According to r²SCAN, a (110)-oriented chalcopyrite zinc germanium arsenide surface (I$\bar{4}$2d, no. 122) has a VBM depth below vacuum of 5.18 eV.
According to r²SCAN+U, vanadium oxydifluoride (Cc, no. 9) has a mean atomic volume of 12.6 A^3/atom.
According to r²SCAN, La$_{5}$Sn$_{2}$O$_{12}$ (C2/m, no. 12) has a mean atomic volume of 15.9 A^3/atom.
According to r²SCAN, a (331)-oriented TiTaRu$_{2}$ surface (Fm$\bar{3}$m, no. 225) has a surface energy of 2.50 J/m2.
At the HSE06 level, MgAl$_{2}$SiN$_{4}$ (Pc, no. 7) shows a computed smallest direct gap of 5.47 eV.
According to r²SCAN, a (211)-oriented cubic Sc$_{3}$In surface has a surface energy of 1.38 J/m2.
At the r²SCAN+rVV10 level, SrSnS$_{3}$ (Pnma, no. 62) shows a bulk modulus K of 60 GPa.
At the r²SCAN level, a (010)-oriented Hf$_{3}$S$_{4}$ surface (Cmmm, no. 65) (remark: perhaps lowered by a distortion) shows a surface energy of 0.61 J/m2.